Simulation summary

bare Al(111) surface, surface Al atom (bonded to 7 Al, and to O of the adsorbate; 0.3 Å above the adsorbate-free surface's top heavy atom) beside intact adsorbed RuO4, adsorbate coverage of 0.91 per nm²; RPBE ΔSCF on r²SCAN+rVV10 geometries (remark: its lab check passed, but had no case like this; at best metastable, as a reacted form is lower); binding energy of the Al 2p3/2 photoemission line (zero at the Fermi level, calibrated using one measured line) 72.78 eV; ΔBE(Al 2p3/2) vs. the substrate peak 0.13 eV